Calculated properties

At the DFT (r2SCAN) level, a near-interface N dangling bond with three Ga back bonds for Si₃N₄ on polar-oriented GaN (1.0 Å into the GaN from interface 2, the N face, (000-1), of GaN against Si3N4, total charge 0, reaction: among the atoms of N• + H2, a step that breaks N-Si and forms N-H and Si-N) (remark: one path at one site in one model; a more direct path may be much lower; not checked against measurements) shows an energy of the transition state relative to the neutral dangling bond alone and H2 in the gas of 0.74 eV.